Calculated properties

ScInAlGaO6 (space group #146) by vdW-DF-cx → energy of mixing from ScInGa2O6 and ScInAl2O6 in the R3 structure 4.996 meV/atom
Sc2Hf2CuAg3 (space group #107) by PET-OMat-S (machine-learned potential) → formation energy -0.10 eV/atom